With GAM, we obtain for the (100) facet of B2 C2 Sr1 in I4/mcm, tetragonal (10.8 Å thick) a surface energy per unit area of 1.5 J/m².
Calculations on the (100) facet of Cl2 Cu1 F1 Rb1 in I4/mcm, tetragonal (3.6 Å thick) with DFT-PBEsol yield a surface energy per unit area of 0.2 J/m².
With EAM (force field), we obtain for the (001) facet of Au8 Ni1 in I4/mmm, tetragonal (4.0 Å thick) a surface energy per unit area of 1.1 J/m².
With HSEsol, we obtain for the (11-20) surface of V2AlN in P63/mmc (5.7 Å film) (remark: doubtful: it includes the strain energy of another functional's geometry) a surface energy per unit area of 2.6 J/m².
With DFT (LDA), we obtain for the (110) facet of Al2 Ge1 S1 in I-42d, tetragonal (3.9 Å thick) (remark: doubtful: it includes the strain energy of another functional's geometry) a surface energy per unit area of 0.7 J/m².
With DFT (LDA), we obtain for the (100) facet of Ge2 Sc1 Y2 in P4/mbm, tetragonal (3.6 Å thick) (remark: doubtful: it includes the strain energy of another functional's geometry) a surface energy per unit area of 1.8 J/m².
Calculations on the (100) facet of Nb1 Rh8 in I4/mmm, tetragonal (8.1 Å thick) with DFT-HSE06 (remark: doubtful: it includes the strain energy of another functional's geometry) yield a surface energy per unit area of 2.6 J/m².
Calculations on the (11-20) facet of Cd1 In1 P1 Se1 in R3m, rhombohedral (4.2 Å thick) with r2SCAN+D4 yield a surface energy per unit area of 0.5 J/m².
With DFT-PBEsol, we obtain for the (110) facet of C6 Mo1 Ta4 V1 in C2/m, monoclinic (8.8 Å thick) a surface energy per unit area of 2.6 J/m².
Calculations on the (10-10) facet of Ba1 In1 Rh2 in P6_3/mmc, hexagonal (12.0 Å thick) with PET-OMat-S (machine-learned potential) yield a surface energy per unit area of 1.1 J/m².
With optB86b-vdW, we obtain for the (100) facet of Ge2 Ti3 in P4/mbm, tetragonal (13.5 Å thick) (remark: doubtful: it includes the strain energy of another functional's geometry) a surface energy per unit area of 2.5 J/m².
With DFT-HSE06, we obtain for the (010) surface of Rh6NiAl5 in Cmmm (18.8 Å film) (remark: doubtful: it includes the strain energy of another functional's geometry) a surface energy per unit area of 2.3 J/m².